Calculated properties

Q: What does DFT (PBEsol) give for a gallium-on-carbon substitution (Ga(C)) in monoclinic zinc cyanamide (ZnCN₂) in C2, No. 5 (1 in 8) (remark: doubtful: the cell isn't fully relaxed)?
A: The total magnetic moment per cell is 1 μB and the largest single-site spin moment (m_max) is 0.445 μB.

Task: estimate the r2SCAN+rVV10 result for a rhenium-on-manganese substitution (Re(Mn)) in quadruple perovskite CaCu₃Mn₄O₁₂ in Im3̄, No. 204 (1 in 8) (remark: doubtful: the moment doesn't fit the electron count, so bands are partly filled on this k-mesh).
Answer: total magnetic moment per cell 25.78 μB and largest single-site spin moment (m_max) 2.837 μB

Task: estimate the r2SCAN+rVV10 result for a neutral fluorine vacancy (V(F)) (site 4 of 4) in monoclinic F₄Ge₂O in Cc, No. 9 (28-atom cell) (remark: doubtful).
Answer: total magnetic moment per cell 0.500 μB

Task: estimate the DFT (PBEsol) result for a neutral aluminum vacancy (V(Al)) (site 1 of 2) in monoclinic Al₃N₇Sc₄ in C2/m, No. 12 (42-atom cell) (remark: doubtful).
Answer: total magnetic moment per cell 0.163 μB and largest single-site spin moment (m_max) 0.026 μB

Task: estimate the DFT (PBEsol) result for Sb substituting for Ge in KGeH3 in Pm (1 in 6).
Answer: total magnetic moment per cell 1 μB and largest single-site spin moment (m_max) 0.086 μB

Q: What does MVS give for a neutral tin vacancy (V(Sn)) in tetragonal Cd₃SnTe₄ in I4̄2m, No. 121 (32-atom cell) (remark: doubtful: the moment doesn't fit the electron count, so bands are partly filled on this k-mesh)?
A: The total magnetic moment per cell is 0.535 μB and the largest single-site spin moment (m_max) is 0.061 μB.

Q: What does DFT (PBEsol) give for a copper-on-zinc substitution (Cu(Zn)) (site 4 of 6) in trigonal S₃Se₂TeZn₆ in P3m1, No. 156 (1 in 18) (remark: doubtful)?
A: The total magnetic moment per cell is 0.245 μB and the largest single-site spin moment (m_max) is 0.114 μB.

Q: What does r2SCAN+rVV10 give for a neutral rhenium-on-sulfur antisite (site 4 of 4) in ReVW2S8 in Imm2 (24 atoms/cell)?
A: The total magnetic moment per cell is 3 μB and the largest single-site spin moment (m_max) is 2.421 μB.

Q: What does r2SCAN meta-GGA give for O substituting for F in RhF3 in Fd-3m (1 in 24)?
A: The total magnetic moment per cell is 1 μB and the largest single-site spin moment (m_max) is 0.433 μB.

Q: What does optB88-vdW give for a neutral Nb interstitial in ScAlNb2O8 in Cm (36-atom cell)?
A: The total magnetic moment per cell is 1.002 μB and the largest single-site spin moment (m_max) is 0.391 μB.

Q: What does BLYP give for a neutral chromium vacancy (V(Cr)) (next to 8 Al and 6 Cr) in orthorhombic AlCr in Pnma, No. 62 (32-atom cell) (remark: doubtful: the moment doesn't fit the electron count, so bands are partly filled on this k-mesh)?
A: The total magnetic moment per cell is 4.996 μB and the largest single-site spin moment (m_max) is 1.857 μB.

Task: estimate the DFT (PBEsol) result for a ruthenium-on-rhodium substitution (Ru(Rh)) in orthorhombic O₄RhScZn in Imma, No. 74 (1 in 4).
Answer: total magnetic moment per cell 1 μB and largest single-site spin moment (m_max) 0.581 μB

Task: estimate the DFT (PBEsol) result for a zinc-on-nickel substitution (Zn(Ni)) in cubic NiRh₃ in Pm3̄m, No. 221 (1 in 8) (remark: doubtful).
Answer: total magnetic moment per cell 13.2 μB

Q: What does r2SCAN+rVV10 give for a silicon-on-phosphorus substitution (Si(P)) in triclinic F₂MgMn₂O₈P₂ in P1̄, No. 2 (1 in 4)?
A: The total magnetic moment per cell is 1 μB and the largest single-site spin moment (m_max) is 3.404 μB.

Q: What does r2SCAN meta-GGA give for a neutral fluorine vacancy (V(F)) in tetragonal FFeO₃Sr₂ in I4mm, No. 107 (28-atom cell)?
A: The total magnetic moment per cell is 1 μB and the largest single-site spin moment (m_max) is 3.791 μB.

Q: What does PBEsol+SOC give for a gold-on-aluminum substitution (Au(Al)) in zinc aluminate spinel (1 in 16)?
A: The total magnetic moment per cell is 1.965 μB, the largest single-site spin moment (m_max) is 0.831 μB and the magnitude of the largest atomic orbital magnetic moment is 0.225 μB.